DFT results

A neutral v_F center (next to 2 Mg) in Na2MgAlF7 in #74 (44 atoms per supercell) was studied in PBE0-1/3, where its computed largest eigenvalue gap in the neighborhood of the Fermi level equals 7.052 eV, its computed HOMO-LUMO energy gap ΔE_HL equals 2.748 eV, its net μ_spin per cell equals 1 Bohr magnetons and its largest on-site spin moment equals 0.027 Bohr magnetons.
A neutral Al_i center in La5Ru3Al2 in #199 (vs. pure elements, 40 atoms/cell) was studied in TM (remark: doubtful: it includes the strain energy of another functional's geometry), where its formation energy equals 1.5 eV.
Within N12, a Pb_As center (5-fold site) in Ba2Ag4SbAs3 in #21 (1/9 substitution) (remark: doubtful: it includes the strain energy of another functional's geometry) is found to have a ΔE_sub of 1.2 eV.
Within PBEsol, MgScPtAu(110) surface in #216 (4.6 Å thick) (remark: doubtful) is found to have a DOS within ~0.2 eV of E_F of 0.689 states/eV per atom.
Within mBEEF, CdZn3S2Te2 in #115 is found to have a computed largest eigenvalue gap in the neighborhood of the Fermi level of 1.458 eV and a computed HOMO-LUMO energy gap ΔE_HL of 1.458 eV.
MnAu3 in P63/mmc was studied in HSE06 (remark: not the ground state), where its computed energy gap equals 0.0 eV.
Within PBEsol+DMFT, Ba3FeSn2O9 in #164 is found to have a highest long-lived on-site d-electron moment in the paramagnetic (PM) phase of 3.907 Bohr magnetons and a largest instantaneous d-shell magnetic moment of 4.049 Bohr magnetons.
Within PBEsol, a neutral Ru_In center in Nb2Ru3In in #123 (24 atoms per supercell) is found to have a DOS within ~0.4 eV of E_F of 0.912 states/eV per atom.
Y2LuScO6(11-20) surface in #187 (7.2 Å thick) was studied in r2SCAN+D3(BJ)-ATM, where its computed smallest direct gap equals 3.308 eV.
Within r2SCAN+SOC, Sr2AlGeP in #11 (remark: doubtful: it includes the strain energy of another functional's geometry) is found to have a formation enthalpy of -0.9 eV atom⁻¹.
MgGa2GeO6 in #15 was studied in GAM (remark: doubtful: it includes the strain energy of another functional's geometry), where its formation enthalpy equals -1.7 eV atom⁻¹.
Within r²SCAN, an Ag_Lu center in zircon lutetium orthovanadate (1/6 substitution) is found to have an a of 6.999 Å, a c-axis lattice parameter of 6.259 Å, a mean dopant-site bond length (CN = 8) of 2.407 Å and a volumetric strain based on volume per atom of 0.208 %.
Within PBEsol, the (10-10) surface of Ca3AuIn3Ge2 in P-62m (6.3 Å film) is found to have a work function Φ of 3.5 eV.
CuHgInTe3(010) surface in #8 (4.4 Å thick) was studied in r²SCAN, where its surface formation energy equals 0.2 J m-2.
W3Al8(100) surface in #12 (8.9 Å thick) was studied in r²SCAN, where its surface formation energy equals 2.5 J m-2.
A neutral v_O center in ordered Mg0.5Zn0.5O in #122 ((001) biaxial strain ε = +0.75%, 32-atom cell, relative to the pure elements) was studied in MACE-MPA-0 (machine-learned potential), where its formation energy equals 5.3 eV.
A Pt_Mn center in manganese aluminum (MnAl) in #221 (25% Pt substitution) was studied in r²SCAN (remark: doubtful: the k-mesh, or the interpolation on it, may be too coarse), where its volumetric strain based on volume per atom equals 1.629 %.
Within HSE06, Sr10TeSSe8 in #65 is found to have a mean nearest-neighbour (NN) distance of tellurium for a coordination number of 6 of 3.190 Å.
A S_Te center in rocksalt lead telluride (1/16 substitution) was studied in r²SCAN, where its a equals 6.525 Å, its mean dopant-site bond length (CN = 6) equals 3.162 Å and its volumetric strain based on volume per atom equals -0.498 %.
Within r²SCAN, MgCoAs(010) surface in #62 (9.8 Å thick) is found to have a surface formation energy of 1.2 J m-2.
ordered PbSe0.8Te0.2 in #139 was studied in HSE06, where its a equals 4.422 Å, its c-axis lattice parameter equals 31.19 Å, its density equals 8.057 g/cc, its mean nearest-neighbor separation equals 3.074 Å and its closest atom–atom distance equals 3.043 Å.
Within r2SCAN+D3(BJ)-ATM, CsVI3(10-10) surface in #194 (20.7 Å thick) (remark: not the ground state) is found to have a largest on-site spin moment of 2.787 Bohr magnetons.
Within r²SCAN, ZrTa2C3(001) surface in #139 (20.3 Å thick) is found to have a mean nearest-neighbor separation of 2.207 Å, a distance between the top and bottom atomic planes of the slab of 18.27 Å and a closest atom–atom distance of 2.086 Å.
Within r²SCAN, an In_Ga center (4-fold site) in BaAu2Ga2 in #129 (1/16 substitution) is found to have a DOS within ~0.4 eV of E_F of 0.507 states/eV per atom.
Ta4GaAlC2 in #187 was studied in r²SCAN, where its a equals 3.089 Å and its c-axis lattice parameter equals 13.77 Å.
The (10-11) surface of TiCo6Sn6 in P6/mmm (12.0 Å film) was studied in PBEsol, where its net spin moment equals 0.1 μB/atom.
Within PBEsol, a P_B center in ruthenium diboride (RuB2) in #59 (1/16 substitution) is found to have a ΔE_sub of 1.4 eV.
Within PET-OMat-S (machine-learned potential), HfZr3Ti2Ni2 in #107 is found to have a formation enthalpy of -0.2 eV atom⁻¹.
A C_B center in Hf2Ru6B in #225 (1/4 substitution) was studied in vdW-DF2, where its ΔE_sub equals 0.4 eV.
PbCuF4(010) surface in #12 (11.5 Å thick) was studied in r²SCAN, where its largest on-site spin moment equals 0.732 Bohr magnetons.
AlGaSi2O6 in #157 was studied in RPA@r2SCAN, where its ΔH_mix relative to GaSiO3 (P-31m) and AlSiO3 (P-31m) equals -15.93 meV/atom.
A (001) film of Au5Cu4 (film thickness ~7 Å) was studied in HSE06, where its DOS within ~0.2 eV of E_F equals 0.171 states/eV per atom.